First-principles data

At the HSE06 on r2SCAN+rVV10 geometries level, carbon-doped ZrO2, monoclinic P21/c polymorph, 6.25% cation-site doping (0 GPa, Zr30C2O64 quasirandom supercell, single configuration) (remark: not checked against measurements) shows a HOMO energy relative to the polar Pca2_1 phase, anion-aligned of -0.06 eV and a CBO with respect to the polar Pca21 phase, aligned at the anions of 0.06 eV. At the HSE06 on r2SCAN+rVV10 geometries level, tin-doped ZrO2, monoclinic P21/c polymorph, 25% cation-site doping (0 GPa, Zr24Sn8O64 quasirandom supercell, single configuration) (remark: not checked against measurements) shows a HOMO energy relative to the polar Pca2_1 phase, anion-aligned of 0.02 eV and a CBO with respect to the polar Pca21 phase, aligned at the anions of 0.01 eV. According to HSE06 on r2SCAN+rVV10 geometries, the nonpolar orthorhombic Pbcn polymorph of Hf0.5Zr0.5O2 at cation fractions of 3.12% Gd and 3.12% Ta (0 GPa, Hf15Zr15GdTaO64 quasirandom supercell, single configuration) (remark: not checked against measurements; 4f levels left out) has a HOMO energy relative to the polar Pca2_1 phase, anion-aligned of -0.35 eV and a CBO with respect to the polar Pca21 phase, aligned at the anions of 0.20 eV. According to HSE06 on r2SCAN+rVV10 geometries, antipolar orthorhombic (Pbca) HfO2 doped with 18.8 cat.% Al, charge-compensated by oxygen vacancies on 4.69% of the O sites (0 GPa, Hf26Al6O61 quasirandom supercell, single configuration) (remark: not checked against measurements; the polar phase is strongly distorted) has a HOMO energy relative to the polar Pca2_1 phase, anion-aligned of -0.06 eV and a CBO with respect to the polar Pca21 phase, aligned at the anions of 0.12 eV. According to HSE06 on r2SCAN+rVV10 geometries, tantalum- and nitrogen-doped Hf0.5Zr0.5O2 in the nonpolar Pbcn o-phase (6.25% of cation sites and 3.12% of anion sites, respectively) (0 GPa, Hf15Zr15Ta2O62N2 quasirandom supercell, single configuration) (remark: not checked against measurements) has a HOMO energy relative to the polar Pca2_1 phase, anion-aligned of 0.00 eV and a CBO with respect to the polar Pca21 phase, aligned at the anions of 0.20 eV. According to HSE06 on r2SCAN+rVV10 geometries, monoclinic (P21/c) HfO2 with V on 12.5% of the cation sites and compensating vacancies on 3.12% of the cation sites (stress-free, one quasi-random Hf27V4O64 cell) (remark: not checked against measurements) has a HOMO energy relative to the polar Pca2_1 phase, anion-aligned of -0.01 eV and a CBO with respect to the polar Pca21 phase, aligned at the anions of 0.03 eV. According to HSE06 on r2SCAN+rVV10 geometries, t-HfO2 (space group P42/nmc) with 6.25% Mo on the cation sublattice and 3.12% compensating cation vacancies per cation site (0 GPa, Hf29Mo2O64 quasirandom supercell, single configuration) (remark: not checked against measurements; the tetragonal cell is distorted, and is tetragonal only on average) has a HOMO energy relative to the polar Pca2_1 phase, anion-aligned of -0.16 eV and a CBO with respect to the polar Pca21 phase, aligned at the anions of 0.19 eV. At the HSE06 on r2SCAN+rVV10 geometries level, antipolar orthorhombic (Pbca) ZrO2 with Sm on 12.5% of the cation sites and compensating vacancies on 3.12% of the O sites (stress-free, one quasi-random Zr28Sm4O62 cell) (remark: not checked against measurements; a more distorted form of the stress-free polar phase is lower; 4f levels left out) shows a HOMO energy relative to the polar Pca2_1 phase, anion-aligned of -0.03 eV and a CBO with respect to the polar Pca21 phase, aligned at the anions of 0.15 eV.